{"compound": "InSrSi", "space_group": "Pnma", "system": "spin polarisation off", "method": "DFT-r2SCAN", "formation energy [eV/atom]": -0.48}
{"compound": "Fe7B3", "space_group": "P6_3mc", "system": "(11-21) face", "method": "DFT-r2SCAN", "surface energy [J/m2]": 2.74}
{"compound": "Pd2O3", "space_group": "Cmce", "method": "DFT-r2SCAN", "density [g/cm³]": 7.88, "cohesive energy [eV/atom]": 3.81, "states at Fermi level [per eV per atom]": 0.173}
{"compound": "Cu2ZrRuO6", "space_group": "P21", "method": "DFT-r2SCAN", "density [g/cm³]": 6.20, "energy above competing phases [meV/atom]": 137, "cohesive energy [eV/atom]": 5.33}
{"compound": "Mo19O48", "space_group": "P1", "method": "r²SCAN+U", "density [g/cm³]": 3.56}
{"compound": "LaBiSbO6", "space_group": "C2/c", "method": "r²SCAN+rVV10", "density [g/cm³]": 7.49, "energy above competing phases [meV/atom]": 40, "cohesive energy [eV/atom]": 5.08}
{"compound": "Ga3N2", "space_group": "Pm", "method": "DFT-r2SCAN", "volume [Å³/atom]": 12.9}
{"compound": "WKO3", "space_group": "Pm-3m", "system": "(100) face", "method": "DFT-r2SCAN", "surface energy [J/m2]": 1.12}
{"compound": "Ga2Ge", "space_group": "P2/c", "method": "DFT-r2SCAN", "volume [Å³/atom]": 20.6}
{"compound": "aragonite calcium carbonate", "method": "the RPA on two polymorphs", "correction by the RPA to the energy above the start [meV per atom]": 0.0, "energy above the start by the RPA [meV per atom]": 0.0}
{"compound": "ZrFeF7", "space_group": "P2_1", "method": "r²SCAN+U+rVV10", "largest atomic moment [μB]": 4.08, "magnetisation [T]": 0.00, "lead of parallel spins over the best other order [meV per magnetic atom]": -115}
{"compound": "CdMgSi", "space_group": "P2/m", "method": "DFT-r2SCAN", "density [g/cm³]": 4.39, "energy above competing phases [meV/atom]": 83, "cohesive energy [eV/atom]": 2.50, "states at Fermi level [per eV per atom]": 0.23}
{"compound": "Ir2Ba3O9", "space_group": "R-3c", "method": "DFT-r2SCAN", "lead of the best altermagnetic order over the best other [meV per magnetic atom]": -42.7}
{"compound": "B3P3N8", "space_group": "C2", "method": "DFT-HSE06", "volume [Å³/atom]": 7.5}
{"compound": "Ga3BaSbO5", "space_group": "Pm", "method": "DFT-r2SCAN", "magnetic moment [μB/atom]": 0.00}
{"compound": "SrBiMnFeO6", "space_group": "R3", "system": "(01-12) surface", "method": "r²SCAN+U", "surface energy [J/m2]": 0.98}
{"compound": "InNiCr2", "space_group": "P4mm", "method": "DFT-r2SCAN", "largest atomic moment [μB]": 2.92, "magnetisation [T]": 0.00, "size of the spin polarisation at Fermi level [%]": 0.00}
{"compound": "Mo2ZnO7", "space_group": "P1", "method": "DFT-r2SCAN", "magnetic moment [μB/atom]": 0.00}
{"compound": "V3MnB8", "space_group": "P6/mmm", "method": "DFT-r2SCAN", "magnetic moment [μB/atom]": 0.00}
{"compound": "Fe3Mn", "space_group": "Fm-3m", "method": "DFT-r2SCAN", "magnetic moment [μB/atom]": 2.92}
{"compound": "GaMn3NbHf", "space_group": "P6_3mc", "method": "DFT-r2SCAN", "volume [Å³/atom]": 15.5}
{"compound": "Re2RuO6", "space_group": "P2_1/c", "method": "DFT-r2SCAN", "remark": "the magnetic order is undecided", "largest atomic moment [μB]": 0.21, "magnetisation [T]": 0.00, "size of the spin polarisation at Fermi level [%]": 0.00, "lead of parallel spins over the best other order [meV per magnetic atom]": -1}
{"compound": "NiCo3", "space_group": "I4/mmm", "system": "double counting: fixed, bands: r2scan, kelvin: 600", "method": "r²SCAN+DMFT at 600 K with a fixed double counting", "magnetic ions' share of the states at the poorer edge of the gap by DMFT, taken as 0 if there is no gap or a wide band sets it [%]": 0.00}
{"compound": "MgBaNa2I6", "space_group": "Pc", "method": "DFT-r2SCAN", "density [g/cm³]": 4.28, "energy above competing phases [meV/atom]": 29, "cohesive energy [eV/atom]": 2.90}
{"compound": "Mo3Sn2O8", "space_group": "R3m", "method": "r²SCAN+rVV10", "magnetic moment [μB/atom]": 0.00}
{"compound": "GeSi2Se6", "space_group": "Cmce", "method": "r²SCAN+rVV10", "volume [Å³/atom]": 26.6}
{"compound": "IrGa2O6", "space_group": "P321", "system": "(01-11) face", "method": "DFT-r2SCAN", "remark": "may be polar", "surface energy [J/m2]": 1.08}
{"compound": "FeMnSc", "space_group": "Cmcm", "method": "DFT-r2SCAN", "magnetic moment [μB/atom]": 0.53}
{"compound": "GeIr2O6", "space_group": "P2/c", "method": "DFT-r2SCAN", "density [g/cm³]": 10.00, "energy above competing phases [meV/atom]": 11, "cohesive energy [eV/atom]": 5.14, "states at Fermi level [per eV per atom]": 0.33}
{"compound": "GaInGe2Te", "space_group": "C222_1", "method": "r²SCAN+rVV10", "volume [Å³/atom]": 27.7}
{"compound": "NaCr2W2OF11", "space_group": "C2", "method": "r²SCAN+U", "formation energy [eV/atom]": -2.66}
{"compound": "Ga3ScO3", "space_group": "C2/m", "method": "DFT-r2SCAN", "formation energy [eV/atom]": -2.09}